First-principles data

RhP (P63/mmc, no. 194) by DFT (PBEsol) (remark: without LO-TO splitting) -> maximum zone-center phonon frequency (no LO-TO splitting) 335 1/cm
MgScV2N (P4/mmm) by MS-PBEl -> calculated bandgap 0.00 eV
Hg4Mg2SeTe5 (Cm, no. 8) by r2SCAN meta-GGA -> heat of formation -0.51 eV per atom
RbTlCuAuI4 (C2, no. 5), +1% uniaxial strain along [100] by r2SCAN meta-GGA (remark: without LO-TO splitting) -> maximum zone-center phonon frequency (no LO-TO splitting) 243 1/cm
In3AlGa2Sb6 (P31m, no. 157) by HSE06 hybrid DFT -> V/N 32.0 Å³/atom
Cs2Ge2O3 (R-3m, no. 166) by DFT (PBEsol) -> heat of formation -1.47 eV per atom
Cu5In (P-6m2) by PET-MAD-S 1.6 (machine-learned potential) -> heat of formation 0.20 eV per atom
MgCd2Ir9 (Imm2, no. 44) by MACE-MPA-0 (machine-learned potential) -> heat of formation 0.06 eV per atom
Rh2Cu3 (R-3m) by DFT (PBEsol) -> net spin moment 0.28 μB per atom
MgIn2Se4 (I-42m, no. 121), +1.6% biaxial strain in the (110) plane by HSE06 hybrid DFT (remark: without LO-TO splitting) -> maximum zone-center phonon frequency (no LO-TO splitting) 271 1/cm
W2Ir3Zn (P4/mmm, no. 123) by PET-OMat-S (machine-learned potential) -> K0 263 GPa
InGaV2O8 (C2/m, no. 12) by DFT (PBEsol) -> vt (polycrystal) 3.279 km/s, θD^el 468.0 K